ordered Mg0.5Hg0.5Se in Pna21
functional: r2SCAN+rVV10
field gradient Vzz (Hg): 0.98 ×10²¹ V/m²
field gradient's asymmetry (Hg): 0.67

hexagonal InGaO3(11-20)/cubic PbS(100) stack
functional: r2SCAN+rVV10 with HSE06 band edges
conduction offset (film less substrate): 0.55 eV

palladium platinum bromide (PdPtBr6) in P-31m
functional: r2SCAN+rVV10 shifted to the HSE06 gap
direct absorption at 589 nm: 20 per μm

sodium lithium technetium oxide (Na3LiTc2O6) in C2/m
functional: r²SCAN
Neel temperature: 88 K
mean field temperature: 207 K
Curie Weiss temperature: -197 K